{"compound": "gaseous N2F4", "system": "name: tetrafluorohydrazine", "method": "ωB97X-D3(BJ)", "zero-point energy [eV]": 0.505, "lowest harmonic wavenumber [cm-1]": 124, "highest harmonic wavenumber [cm-1]": 1110}
{"compound": "α-cristobalite SiO2(101) surface with a single-silanol density of 4.9 nm⁻²", "system": "reaction Al-O-H* + Hf(NMe2)4 → Al-O-Hf(NMe2)3* + HNMe2 (next cycle's ligand exchange; following O-H* + AlMe3 → O-AlMe2* + CH4 and then O-AlMe2* + H2O → O-AlMe(OH)* + CH4 and then O-AlMe(OH)* + H2O → O-Al(OH)2* + CH4; the grafted Al is bonded to one O and one OH of the surface), 1.63 nm² cell", "method": "r2SCAN+rVV10", "remark": "other bonds change too", "length of the new Hf-O bond in the product [Å]": 1.96}
{"compound": "sublimation 1/2 Al2(NHtBu)2Cl4(s) → AlC4Cl2H10N(g)", "system": "molecular crystal, space group P21/c, 2 formula units per primitive cell, hypothetical packing copied from the Ga analogue", "method": "rev-vdW-DF2", "remark": "this method missed its lab check on differences between like compounds", "change in zero-point energy on sublimation [kJ/mol]": -5.5}
{"compound": "Ta", "space_group": "Im-3m", "system": "free-standing 0.7 nm thick (110) film, 3 atomic layers, 300 K, current along [001]", "method": "RPBE on rescaled r2SCAN geometries", "remark": "not checked against measurements", "ballistic conductance per width [G₀/nm]": 16.6, "ballistic conductance per cross-sectional area [×10¹⁵ S/m²]": 1.81, "ratio to the bulk's ballistic conductance per area": 1.04, "ratio to the bulk's conductivity (at the same constant relaxation time)": 0.990}
{"compound": "gas-phase dissociative ionization e⁻ + GaMe(NiPr2) → GaMe + NiPr2⁺ (rearranged) + 2 e⁻", "method": "r2SCAN-D4//ωB97X-D3(BJ)", "remark": "not checked against measurements", "thermochemical threshold energy at 0 K [eV]": 6.76}
{"compound": "gaseous [InF3]2", "system": "name: indium trifluoride dimer", "method": "ωB97M-V//ωB97X-D3(BJ)", "change in the cation's energy on relaxing from the neutral's geometry (the cation is rearranged) [eV]": -2.19, "change in the anion's energy on relaxing from the neutral's geometry (the anion is rearranged) [eV]": -1.29}
{"compound": "gaseous WO(NMe2)", "system": "name: (dimethylamido)oxotungsten", "method": "binary-encounter-Bethe (BEB) theory on Hartree-Fock orbitals with an ωB97M-V threshold", "remark": "not checked against measurements; Hartree-Fock's electronic state may differ from DFT's", "total electron-impact ionization cross section at 50 eV [Å²]": 12.8, "total electron-impact ionization cross section at 70 eV [Å²]": 13.6, "total electron-impact ionization cross section at 100 eV [Å²]": 13.4, "total electron-impact ionization cross section at 200 eV [Å²]": 10.9, "total electron-impact ionization cross section at 500 eV [Å²]": 6.49, "total electron-impact ionization cross section at 1000 eV [Å²]": 3.97}
{"compound": "Zn0.67Mg0.33O (wurtzite), In content 8.33% of cation sites, compensating cation vacancies 4.17% of cation sites", "system": "stress-free, one quasi-random Zn26Mg16In4O48 cell", "method": "HSE", "remark": "the same calculation in r2SCAN+rVV10 missed its lab check", "optical permittivity perpendicular to c": 3.34, "optical permittivity along c": 3.41}
{"compound": "*NH2NH → *NH2N + *H over Ni(111)", "method": "rev-vdW-DF2", "N-H distance in the transition state (breaking bond) [Å]": 1.25, "magnitude of the transition state's imaginary frequency (rigid slab) [cm-1]": 777, "net Bader charge on the adsorbate in the transition state [e]": -0.38, "zero-point correction to the forward barrier [eV]": -0.24}
{"compound": "gaseous PtBr3", "system": "name: platinum tribromide", "method": "ωB97M-V//ωB97X-D3(BJ)", "Br 4p share of the orbital emptied by vertical ionization [%]": 69, "Pt 5d share of the orbital emptied by vertical ionization [%]": 31, "root-mean-square radius of the orbital emptied by vertical ionization [Å]": 2.3}
{"compound": "reaction Ru(C2H5)Cp(CO)2* → Ru(cyclo[CCHCHCHCH])(C2H5)(CO)2* + H* on Ru(0001) precovered with 10.1 H per nm²", "system": "1.59 nm² cell", "method": "optB88-vdW//rev-vdW-DF2", "remark": "the same calculation in rev-vdW-DF2 missed its lab check on clean surfaces' barriers; the search may have missed a lower arrangement of the layer", "activation barrier from the adsorbed reactant [eV]": 0.59, "energy of the transition state relative to the gas-phase reactant [eV]": -1.79, "energy of the transition state less that on the clean surface, both relative to the gas [eV]": 0.56}
{"compound": "amorphous indium gallium oxide with an atomic In:Ga ratio of 1:5", "system": "O atom (bonded to 2 In and 2 Ga; 3.37 Å from the defect) at an O vacancy holding one H (charge -1; as H on metal; the missing O was bonded to 3 Ga; nearest metals Ga at 1.6 Å, In at 1.8 Å, Ga at 2.1 Å, Ga at 3.1 Å and Ga at 3.4 Å)", "method": "HSE06 on r2SCAN geometries", "remark": "such values missed their lab check; a learned potential made the glass; metals trap two of the electrons, and in HSE06 such forms are almost never as stable as charge +1", "quadrupole coupling C_Q of ¹⁷O [MHz]": 1.93}
{"compound": "gaseous In(MeCp)Me", "system": "name: methyl(methylcyclopentadienyl)indium", "method": "ωB97X-D3(BJ)", "Hirshfeld charge on the In atom [e]": 0.34, "Hirshfeld charge on the methylcyclopentadienyl ligand [e]": -0.21, "Hirshfeld charge on the methyl ligand [e]": -0.13, "Hirshfeld spin population on the In atom": 0.51, "Hirshfeld spin population on the methylcyclopentadienyl ligand": 0.16, "Hirshfeld spin population on the methyl ligand": 0.33}
{"compound": "aqueous oxidation of the Si-H bond of Si(OSiH3)(SiH3)2-H (a cluster model of silicon's native oxide) by peracetic acid", "system": "3 further explicit waters, etchant at 1 mol/L, an alternative to the lowest path found, one-step oxidation", "method": "ωB97M-V/SMD//B3LYP-D4", "remark": "this method missed its lab check; probably too high, as this functional overestimates saddles with a long O-O bond", "Gibbs energy barrier at 25 °C (largest rise from the reactants or any minimum reached first) [kJ/mol]": 139.3}
{"compound": "Ge(001)-(2×1)-H surface", "system": "reaction SiCl2(g) + H* → SiHCl2* (insertion in a surface bond) at a surface Ge atom, 2.56 nm² cell", "method": "RPBE//r2SCAN+rVV10", "remark": "not checked against measurements", "activation barrier (from the adsorbed state) [eV]": 0.51, "transition-state energy (relative to the separated reactants) [eV]": 0.66, "reverse barrier [eV]": 1.88, "overall barrier (largest rise from any state to a later one) [eV]": 0.66}
{"compound": "reaction Al(iPr-amd)I2* → Al(iPr-amd)I* + I* on Al-terminated θ-CuAl2(001)", "system": "iPr-amd: N,N'-diisopropylacetamidinate", "method": "RPBE//rev-vdW-DF2", "remark": "the reactant is unbound in this method, so this means little", "activation barrier from the adsorbed reactant [eV]": 0.06}
{"compound": "breaking of the Si-Ge bond in a cluster model of SiGe, Si(OH)3-GeH3, on reaction with HF2⁻ in the aqueous phase", "system": "3 further explicit waters, etchant at 1 mol/L, associative path", "method": "LC-ωPBE-D3(BJ)/SMD//B3LYP-D4", "remark": "this method missed its lab check", "Gibbs energy of the reactant complex relative to the separated reactants (25 °C) [kJ/mol]": 14.8, "Gibbs energy of the first transition state relative to the separated reactants (Si-F forms and H transfer, 25 °C) [kJ/mol]": 49.6, "Gibbs energy of the first intermediate relative to the separated reactants (adduct, 25 °C) [kJ/mol]": 37.0, "Gibbs energy of the second transition state relative to the separated reactants (Si-Ge breaks and H transfer, 25 °C) [kJ/mol]": 63.1, "Gibbs energy of the second intermediate relative to the separated reactants (with the bond broken and a new group on the center, 25 °C) [kJ/mol]": 42.3, "Gibbs energy of the product complex relative to the separated reactants (25 °C) [kJ/mol]": -87.3}
{"compound": "β-Si3N4", "system": "Hf_Si center, charge -1, spin 1/2, about Cs symmetry, nucleus: Si with 4 N at 1.67 to 1.77 Å, 2.95 Å from the atom with the most spin", "method": "HSE", "net spin on the atom (in its Voronoi cell) [electrons]": 0.011, "net s spin on the atom (in its PAW sphere) [electrons]": 0.002, "net p spin on the atom (in its PAW sphere) [electrons]": 0.001, "net d spin on the atom (in its PAW sphere) [electrons]": 0.004}
{"compound": "gas-phase reaction MoCp(allyl)(CO)2 + NH3 → MoCp(NH2)(CO)2 + propene", "method": "transition-state theory on ωB97M(2)//PBE0-D3(BJ)", "remark": "not checked against measurements; the barrier from the reactants' complex may be much higher", "log10 of the rate per molecule in s⁻¹ under 100 Pa of the co-reactant (200 °C)": -12.1, "log10 of the rate per molecule in s⁻¹ under 100 Pa of the co-reactant (300 °C)": -9.5, "log10 of the rate per molecule in s⁻¹ under 100 Pa of the co-reactant (400 °C)": -7.7}
{"compound": "rutile TiO2 supercell (8 formula units) with 1 Ge substituting for Ti", "system": "(110) film at -2% biaxial strain, space group C2/m", "method": "GGA-PBEsol", "remark": "not checked against measurements; for one orientation of the dopants", "lowest zone-center optical phonon (24-atom cell, no LO-TO splitting) [cm-1]": 79, "highest zone-center optical phonon (24-atom cell, no LO-TO splitting) [cm-1]": 841}
{"compound": "the product complex of the gas-phase reaction MoF6 + SiH(NH2)3 → MoHF5 + SiF(NH2)3", "system": "singlet; second reactant: a molecular model of a hydride on nitride; surface modeled: silicon nitride", "method": "ωB97X-D3(BJ)", "Mo-F distance (bond that the reaction breaks) [Å]": 3.83, "Mo-F Mayer bond order (bond that the reaction breaks)": 0.00, "Si-H distance (bond that the reaction breaks) [Å]": 2.60, "Si-H Mayer bond order (bond that the reaction breaks)": 0.03, "Mo-H distance (bond that the reaction forms) [Å]": 1.64, "Mo-H Mayer bond order (bond that the reaction forms)": 0.92}
{"compound": "a bilayer of α-In2Se3-type Ga2S3 (fourfold side down) in AbBcA AbBcA stacking", "system": "sites lettered from the bottom, anions in capitals", "method": "rev-vdW-DF2", "remark": "not checked against measurements", "electrostatic potential step (vacuum above minus below) [mV]": -2779.6}
{"compound": "Sr and Sn co-doped wurtzite GaN (8.33% and 8.33% of cation sites, respectively)", "system": "stress-free, one quasi-random Ga40Sr4Sn4N48 cell, uniform polarization reversal through the layered hexagonal structure", "method": "LDA", "remark": "not checked against measurements", "switching barrier [meV per formula unit]": 410.7, "energy of the reversed state relative to the start, with the dopants left in place [meV per formula unit]": 11.1, "spontaneous polarization (half the charge switched along c) [μC/cm²]": 127.4}
{"compound": "non-crystalline In–Ga–Zn oxide with [In]:[Ga]:[Zn] = 3:1:2", "system": "O atom (bonded to 3 In and 1 Zn; to 3 In and 1 Ga without the defect; 1.74 Å from the defect) at an O vacancy (charge +2; the missing O was bonded to 3 In and 1 Zn; nearest metals Zn at 1.9 Å, In at 1.9 Å, In at 2.6 Å, In at 2.9 Å and In at 3.0 Å)", "method": "r²SCAN", "remark": "such values missed their lab check; a learned potential made the glass", "quadrupole coupling C_Q of ¹⁷O [MHz]": -1.99, "field-gradient asymmetry η": 0.25}